Computed values

orthorhombic Nb2Pd (space group Fmmm, no. 69)
functional: r²SCAN
bulk resistivity times mean free path along the axis where the product is largest: 12.1 ×10⁻¹⁶ Ω m²

triclinic Rb2CoMnBr6 (space group P-1, no. 2)
functional: r2SCAN+U+rVV10
cobalt site moment: -2.64 μ_B
manganese site moment: 4.50 μ_B

cubic ordered Zn2Ga0.5Al0.5 (space group F-43m, no. 216)
functional: r²SCAN
3d-projected local density of states at the Fermi level per eV per zinc atom: 0.013
4s-projected local density of states at the Fermi level per eV per gallium atom: 0.13
4p-projected local density of states at the Fermi level per eV per gallium atom: 0.33
3p-projected local density of states at the Fermi level per eV per aluminum atom: 0.31

tetragonal C7H4CuNS2 (space group I-4, no. 82)
functional: r2SCAN+rVV10
⟨q_Bader⟩(N): -1.31 e
⟨q_Bader⟩(H): 0.07 e
⟨q_Bader⟩(Cu): 0.52 e
⟨q_Bader⟩(C): 0.06 e
⟨q_Bader⟩(S): 0.04 e